CrMnOsAl [F-43m] / DFT (r2SCAN) / elastic shear modulus 97 GPa / Young's modulus 245 GPa